Simulation summary

Cu2CsI3 [F-43m]; r2SCAN+rVV10; density: 4.85 g/cm³; energy above competing phases: 29 meV/atom; cohesive energy: 2.94 eV/atom [experimental value: Cu2CsI3 (Cmcm): density 5.01 g/cm³ (single crystal)]
cubic ZrO2 [Fm-3m]; r2SCAN meta-GGA; density: 6.21 g/cm³; energy above competing phases: 56 meV/atom; cohesive energy: 7.48 eV/atom [experimental value: density 6.09 g/cm³ (cubic, theoretical (fully dense)); ZrO2 (monoclinic, P21/c): cohesive energy 7.63 eV per atom (atomization enthalpy at 298 K, thermochemical cycle)]
ErOBr [R-3m]; DFT (PBE); density: 6.39 g/cm³; energy above competing phases: -64 meV/atom
BeFeTi2 [Fm-3m]; DFT (PBE); largest atomic moment: 0.31 μB; magnetisation: 0.03 T; size of the spin polarisation at Fermi level: 4 %; lead of parallel spins over the best other order: 3 meV per magnetic atom
MnNb2O6 [R3]; r2SCAN+U; density: 4.91 g/cm³ [experimental value: MnNb2O6 (manganocolumbite, Pbcn): density 5.28 g/cm³]
FeSrH8 [P21/m]; DFT (PBE); volume: 8 Å³/atom
MgEu [Cmcm]; DFT (PBE); largest atomic moment: 7.02 μB; magnetisation: 0.00 T; size of the spin polarisation at Fermi level: 0.0 %; lead of parallel spins over the best other order: -8 meV per magnetic atom
LuNi4SnB [F-43m]; r2SCAN meta-GGA; magnetic moment: 0.0 μB/atom
CuCs3Se2 [R-3c]; DFT (PBE); density: 3.85 g/cm³; energy above competing phases: -37 meV/atom; cohesive energy: 2.75 eV/atom
CuLaSrH6 [Cm]; r2SCANh; calculated least direct gap: 0.90 eV
Ba9In4 [I4/m]; r2SCAN meta-GGA; density: 4.72 g/cm³; cohesive energy: 2.55 eV/atom
Fe2PbTe4 [C2/m]; r2SCAN+rVV10; largest atomic moment: 3.11 μB; magnetisation: 0.00 T; lead of parallel spins over the best other order: -140 meV per magnetic atom
VTiO3 [R-3]; HSE06 hybrid DFT; calculated band gap: 1.4 eV
Si3H8O3 [P1]; r2SCAN+D4; formation energy: -0.9 eV/atom
Ni2TiLuH6 [Amm2]; r2SCAN meta-GGA; formation energy: -0.4 eV/atom
HfI2Cl [Amm2]; HSE06 hybrid DFT; volume: 44 Å³/atom